Computed values

At the hybrid DFT (HSE06) level, K4HI2Cl (P2/m) shows a calculated bandgap energy of 4.8 eV.